Calculated properties

## HfK3Te6Zr2 in Cm, monoclinic
MACE-MPA-0 (machine-learned potential) results
formation enthalpy: -0.97 eV atom⁻¹

## Mo5Nb6W in Imm2, orthorhombic
hybrid DFT (HSE06) results
formation enthalpy: -0.08 eV atom⁻¹

## Ca3N8Ru2Sr5 in P1, triclinic
MS0 results
remark: doubtful: it includes the strain energy of another functional's geometry
formation enthalpy: -0.51 eV atom⁻¹

## AlBa4Mg in P4/mmm, tetragonal
LAK results
remark: doubtful: it includes the strain energy of another functional's geometry
formation enthalpy: -0.05 eV atom⁻¹